First-principles data

Q: What does DFT (r2SCAN) give for Pt$_4$RhTa [C2/m]?
A: The nearest neighbours (Pt–Pt) is 2.76 Å, the nearest neighbours (Rh–Pt) is 2.76 Å and the nearest neighbours (Ta–Pt) is 2.77 Å.

Task: estimate the DFT (r2SCAN) result for TaVGaC [P-6m2].
Answer: nearest neighbours (V–C) 2.03 Å, nearest neighbours (Ta–C) 2.17 Å, nearest neighbours (V–Ga) 2.70 Å and nearest neighbours (Ta–Ga) 2.81 Å

Q: What does r2SCAN+rVV10 give for Ga$_2$Te$_3$Tl$_2$ [C2/m]?
A: The nearest neighbours (Ga–Ga) is 2.43 Å, the nearest neighbours (Ga–Te) is 2.67 Å and the nearest neighbours (Tl–Te) is 3.39 Å.

Task: estimate the DFT (r2SCAN) result for IO$_2$SbSr [Cmcm].
Answer: nearest neighbours (Sb–O) 2.11 Å, nearest neighbours (Sr–O) 2.55 Å and nearest neighbours (Sr–I) 3.42 Å

Q: What does DFT (r2SCAN) give for Au$_3$Ca$_2$Ga$_4$Pt [P$\bar{4}$m2]?
A: The nearest neighbours (Au–Ga) is 2.52 Å, the nearest neighbours (Pt–Ga) is 2.55 Å and the nearest neighbours (Ca–Au) is 3.27 Å.

Q: What does DFT (r2SCAN) give for CaSnWO6 [P-31c]?
A: The nearest neighbours (W–O) is 1.93 Å, the nearest neighbours (Sn–O) is 2.06 Å and the nearest neighbours (Ca–O) is 2.41 Å.

Q: What does r2SCAN+U give for LaMoO4 [C2/c]?
A: The nearest neighbours (Mo–O) is 1.86 Å and the nearest neighbours (La–O) is 2.43 Å.

Task: estimate the DFT (r2SCAN) result for FeMnNbSi [F$\bar{4}$3m].
Answer: nearest neighbours (Mn–Si) 2.51 Å, nearest neighbours (Nb–Fe) 2.51 Å and nearest neighbours (Nb–Mn) 2.51 Å

Q: What does r2SCAN+rVV10 give for C$_4$H$_4$ClCuN$_2$S [P$\bar{1}$]?
A: The nearest neighbours (N–H) is 1.04 Å, the nearest neighbours (C–H) is 1.08 Å, the nearest neighbours (C–N) is 1.34 Å, the nearest neighbours (C–S) is 1.70 Å, the nearest neighbours (Cu–N) is 1.97 Å and the nearest neighbours (H–Cl) is 2.05 Å.

Task: estimate the DFT (r2SCAN) result for AsPZr [P4/nmm].
Answer: nearest neighbours (P–P) 2.58 Å, nearest neighbours (Zr–P) 2.76 Å and nearest neighbours (Zr–As) 2.77 Å

Task: estimate the DFT (r2SCAN) result for PbTa4O11 [R32].
Answer: nearest neighbours (Ta–O) 1.96 Å and nearest neighbours (Pb–O) 2.48 Å

Q: What does DFT (r2SCAN) give for Li4Ir2ZnGe [P-4m2]?
A: The nearest neighbours (Ir–Ge) is 2.52 Å, the nearest neighbours (Li–Ir) is 2.52 Å, the nearest neighbours (Li–Li) is 2.55 Å and the nearest neighbours (Li–Zn) is 2.55 Å.